Compound & Symmetry & Functional & Result \\
\hline
MgC2S2O6F6 & R-3 & r2SCAN+rVV10 & dE_g/dP 102 meV/GPa; calculated band gap volume deformation potential -1.72 eV; calculated derivative of the smallest direct gap with respect to ln V -2.73 eV; bulk modulus (K) 16.8 GPa \\
Nb6WSn & Pm-3, no. 200 & r²SCAN & E_form -0.1 eV per atom \\
Mn2FeF8 & I-42m, no. 121 & r2SCAN+U & electric field gradient Vzz at Mn -2.55 ×10²¹ V/m²; EFG asymmetry parameter η at the Mn site 0.82; Mn quadrupolar coupling magnitude 20.4 MHz; highest Mn NQR frequency 5.55 MHz; electric field gradient Vzz at Fe 9.27 ×10²¹ V/m²; EFG asymmetry parameter η at the Fe site 0.00 \\
La2YMg3 & P4/mmm & r²SCAN & mean Bader effective charge QB of La 0.63 e; mean Bader effective charge QB of Y 0.94 e; mean Bader effective charge QB of Mg -0.73 e \\
Ca5Cr3O12 & Pnma, no. 62 & r2SCAN+U & per-atom electron population of the occupied Cr(3d) states 4.0; DOS-weighted average of E − EF over occupied Cr 3d states -4.85 eV; per-atom electron population of the occupied O(2p) states 5.0; DOS-weighted average of E − EF over occupied O 2p states -4.20 eV \\
ordered In0.0625Ga0.875Al0.0625 & Amm2, no. 38 & r²SCAN & Bader volume averaged over In sites 21.2 Å3; Bader volume averaged over Ga sites 18.3 Å3; Bader volume averaged over Al sites 15.1 Å3 \\
ordered TaW0.5Mo0.5 & P4/mmm, no. 123 & r²SCAN & volume per atom 17 Å^3/atom \\
Hf6CuBi2 & P-62m, no. 189 & r²SCAN & L* (CIELAB colour) 75; CIELAB a* -1; color parameter b* 3; C* 3 \\
ScPdZn11 & C2/m, no. 12 & r²SCAN & imaginary part of the interband dielectric function at 3 eV 20; imaginary part of the interband dielectric function at 5 eV 4.8 \\
Y3Ni7Ge4 & C2/m, no. 12 & r²SCAN & per-atom electron population of the occupied Y(4d) states 2.3; DOS-weighted average of E − EF over occupied Y 4d states -2.89 eV; per-atom electron population of the occupied Ni(3d) states 8.9; DOS-weighted average of E − EF over occupied Ni 3d states -1.92 eV; per-atom electron population of the occupied Ge(4s) states 1.4; DOS-weighted average of E − EF over occupied Ge 4s states -9.34 eV \\
YSc3Cu8 & P3m1 & r²SCAN & shear modulus 43.8 GPa; elastic modulus (E) 116 GPa; Poisson coefficient 0.32; density 6.65 g cm⁻³; bulk modulus (K) 110 GPa; universal anisotropy 0.08 \\
RbBaUBr6 & P-31c & r2SCAN+U & mean Bader effective charge QB of Rb 0.88 e; mean Bader effective charge QB of Ba 1.58 e; mean Bader effective charge QB of U 2.03 e; mean Bader effective charge QB of Br -0.75 e \\